- hexagonal Ho₂SbTe (P6̄m2): DFT-r2SCAN crystal density 8.09 g/cc, E_hull (compound itself excluded from the hull) 32 meV atom⁻¹, electronic density of states at the Fermi level N(E_F) 0.35 per eV per atom
- SrAu4Cd2 (I4/mmm): DFT-r2SCAN crystal density 12.39 g/cc, E_hull (compound itself excluded from the hull) -47 meV atom⁻¹, cohesive energy (E_coh) 3.03 eV per atom, electronic density of states at the Fermi level N(E_F) 0.23 per eV per atom
- BaU2Te6 (Amm2): DFT-PBE crystal density 7.38 g/cc, E_hull (compound itself excluded from the hull) 20 meV atom⁻¹, cohesive energy (E_coh) 4.06 eV per atom, electronic density of states at the Fermi level N(E_F) 0.93 per eV per atom
- simple hexagonal Si (P6/mmm): DFT-PBE crystal density 3.09 g/cc, E_hull (compound itself excluded from the hull) 305 meV atom⁻¹, cohesive energy (E_coh) 4.25 eV per atom, electronic density of states at the Fermi level N(E_F) 0.38 per eV per atom; vs measured: Si (diamond structure, Fd-3m): cohesive energy 4.63 eV per atom; Si (phase not stated): density 2.33 g/cm³ (p+ diffused layer)
- Y5Mo2O12 (C2/m): DFT-PBE crystal density 5.41 g/cc, E_hull (compound itself excluded from the hull) -21 meV atom⁻¹, cohesive energy (E_coh) 6.82 eV per atom
- tetragonal Cs₄Ge₅Si₄ (I4mm): DFT-r2SCAN crystal density 3.53 g/cc, cohesive energy (E_coh) 3.26 eV per atom
- rhombohedral HfO₃Pb (R3m): r²SCAN+rVV10 crystal density 10.12 g/cc, E_hull (compound itself excluded from the hull) 14 meV atom⁻¹, cohesive energy (E_coh) 6.48 eV per atom
- triclinic Cl₆OP₂ (P1̄): r²SCAN+rVV10 crystal density 2.10 g/cc, E_hull (compound itself excluded from the hull) 7 meV atom⁻¹, cohesive energy (E_coh) 3.07 eV per atom